Task: estimate the r2SCAN0 result for CaMgNi4O8 in I-4, No. 82.
Answer: largest spin moment on one atom 1.029 μB